{"compound": "(10-10)-oriented SrPdIn surface", "space_group": "P-62m", "system": "6.5-Å-thick slab", "method": "GAM", "work function [eV]": 2.67}
{"compound": "Ni2AuSn4", "space_group": "R-3m", "system": "(10-11) surface, 3.6 Å film", "method": "r2SCAN meta-GGA", "work function [eV]": 4.29}